Simulation summary

Calculations on AlAu4 (space group P213) with a learned potential, quasi-harmonic to first order, on a structure that the potential relaxed and DFT didn't yield a thermal expansion along c at 300 K by a learned potential of 14.4 10⁻⁶/K. Calculations on ZrGe (space group Cmcm) with a learned potential, quasi-harmonic to first order, on a structure that the potential relaxed and DFT didn't yield a thermal expansion along c at 300 K by a learned potential of 10.5 10⁻⁶/K. Calculations on Al5Si5C6N4 (space group P3m1) with a learned potential, quasi-harmonic to first order, on a structure that the potential relaxed and DFT didn't yield a thermal expansion along c at 300 K by a learned potential of 2.8 10⁻⁶/K. Calculations on TiYGe (space group P4/nmm) with a learned potential, quasi-harmonic to first order, on a structure that the potential relaxed and DFT didn't yield a thermal expansion along c at 300 K by a learned potential of 7.2 10⁻⁶/K. Calculations on GaMoB (space group Cmcm) with a learned potential, quasi-harmonic to first order, on a structure that the potential relaxed and DFT didn't yield a thermal expansion along c at 300 K by a learned potential of 4.8 10⁻⁶/K. With a learned potential, quasi-harmonic to first order, on a structure that the potential relaxed and DFT didn't, we obtain for Cr2Fe3B4 (space group Immm) a thermal expansion along c at 300 K by a learned potential of 3.9 10⁻⁶/K. Calculations on Al2IrZr3Hf3 (space group P-62m) with PET-MAD, quasi-harmonic to first order, on a structure that the potential relaxed and DFT didn't yield a thermal expansion along c at 300 K by a learned potential of 14.9 10⁻⁶/K. Calculations on Ba4SrRh6Sb6 (space group Im-3m) with a learned potential, quasi-harmonic to first order, on a structure that the potential relaxed and DFT didn't yield a thermal expansion along c at 300 K by a learned potential of 11.4 10⁻⁶/K. With a learned potential, quasi-harmonic to first order, on a structure that the potential relaxed and DFT didn't, we obtain for InLaLi2 (space group Fm-3m) a thermal expansion along c at 300 K by a learned potential of 17.3 10⁻⁶/K. With a learned potential, quasi-harmonic to first order, on a structure that the potential relaxed and DFT didn't, we obtain for CaCo6Ni6B6 (space group R-3m) a thermal expansion along c at 300 K by a learned potential of 5.9 10⁻⁶/K. With a learned potential, quasi-harmonic to first order, on a structure that the potential relaxed and DFT didn't, we obtain for filled skutterudite Pt4BaGe12 a thermal expansion along c at 300 K by a learned potential of 9.5 10⁻⁶/K. With a learned potential, quasi-harmonic to first order, on a structure that the potential relaxed and DFT didn't, we obtain for Zn2Ir3Ge (space group P-3m1) a thermal expansion along c at 300 K by a learned potential of 9.6 10⁻⁶/K. Calculations on Pd2Cu3Zn4In (space group R-3m) with a learned potential, quasi-harmonic to first order, on a structure that the potential relaxed and DFT didn't yield a thermal expansion along c at 300 K by a learned potential of 16.5 10⁻⁶/K. With a learned potential, quasi-harmonic to first order, on a structure that the potential relaxed and DFT didn't, we obtain for Ga3Mo2Zr3B (space group P63/mcm) a thermal expansion along c at 300 K by a learned potential of 5.0 10⁻⁶/K. Calculations on Bi3Zr5P (space group P63/mcm) with a learned potential, quasi-harmonic to first order, on a structure that the potential relaxed and DFT didn't yield a thermal expansion along c at 300 K by a learned potential of 15.2 10⁻⁶/K. With a learned potential, quasi-harmonic to first order, on a structure that the potential relaxed and DFT didn't, we obtain for Co4YLu (space group F-43m) a thermal expansion along c at 300 K by a learned potential of 12.3 10⁻⁶/K. With a learned potential, quasi-harmonic to first order, on a structure that the potential relaxed and DFT didn't, we obtain for Ga3Nb5B (space group P63/mcm) a thermal expansion along c at 300 K by a learned potential of 6.8 10⁻⁶/K. Calculations on PbRh6MgB (space group F-43m) with a learned potential, quasi-harmonic to first order, on a structure that the potential relaxed and DFT didn't yield a thermal expansion along c at 300 K by a learned potential of 8.8 10⁻⁶/K. With a learned potential, quasi-harmonic to first order, on a structure that the potential relaxed and DFT didn't, we obtain for Zr3Nb2Ge3B (space group P63/mcm) a thermal expansion along c at 300 K by a learned potential of 7.7 10⁻⁶/K. Calculations on CrMnO4 (space group Cmmm) with PET-OMat, quasi-harmonic to first order, on a structure that the potential relaxed and DFT didn't yield a thermal expansion along c at 300 K by a learned potential of 5.3 10⁻⁶/K. Calculations on Zr5Sb3P (space group P63/mcm) with a learned potential, quasi-harmonic to first order, on a structure that the potential relaxed and DFT didn't yield a thermal expansion along c at 300 K by a learned potential of 14.7 10⁻⁶/K. Calculations on Sn3Mo2Sc3Si (space group P63/mcm) with a learned potential, quasi-harmonic to first order, on a structure that the potential relaxed and DFT didn't yield a thermal expansion along c at 300 K by a learned potential of 10.1 10⁻⁶/K. Calculations on Ir3Zr3Hf2N (space group P63/mcm) with a learned potential, quasi-harmonic to first order, on a structure that the potential relaxed and DFT didn't yield a thermal expansion along c at 300 K by a learned potential of 10.8 10⁻⁶/K. With PET-MAD, quasi-harmonic to first order, on a structure that the potential relaxed and DFT didn't, we obtain for Rh6MgLa4Ge6 (space group Im-3m) a thermal expansion along c at 300 K by a learned potential of 10.5 10⁻⁶/K. With a learned potential, quasi-harmonic to first order, on a structure that the potential relaxed and DFT didn't, we obtain for NbNi5Ga4 (space group P63/mmc) a thermal expansion along c at 300 K by a learned potential of 14.0 10⁻⁶/K. Calculations on filled skutterudite Ru4BaSb12 with a learned potential, quasi-harmonic to first order, on a structure that the potential relaxed and DFT didn't yield a thermal expansion along c at 300 K by a learned potential of 8.6 10⁻⁶/K. With a learned potential, quasi-harmonic to first order, on a structure that the potential relaxed and DFT didn't, we obtain for Ni4V5P4 (space group I4/m) a thermal expansion along c at 300 K by a learned potential of 11.2 10⁻⁶/K. Calculations on Rh6MgLi4Sb6 (space group Im-3m) with a learned potential, quasi-harmonic to first order, on a structure that the potential relaxed and DFT didn't yield a thermal expansion along c at 300 K by a learned potential of 11.3 10⁻⁶/K. With a learned potential, quasi-harmonic to first order, on a structure that the potential relaxed and DFT didn't, we obtain for Zn2Rh5MgB2 (space group P4/mbm) a thermal expansion along c at 300 K by a learned potential of 8.0 10⁻⁶/K. Calculations on double perovskite MoCoBa2O6 with a learned potential, quasi-harmonic to first order, on a structure that the potential relaxed and DFT didn't yield a thermal expansion along c at 300 K by a learned potential of 10.1 10⁻⁶/K. Calculations on Rh2MnLu (space group Fm-3m) with a learned potential, quasi-harmonic to first order, on a structure that the potential relaxed and DFT didn't yield a thermal expansion along c at 300 K by a learned potential of 10.0 10⁻⁶/K. Calculations on La4Pb3 (space group I-43d) with a learned potential, quasi-harmonic to first order, on a structure that the potential relaxed and DFT didn't yield a thermal expansion along c at 300 K by a learned potential of 11.0 10⁻⁶/K.